First-principles data

Q: What does DFT (r2SCAN) give for MgAgNiAl in #216?
A: The e-ph coupling constant is 0.288 and the electron MFP at 300 K is 16.03 nm.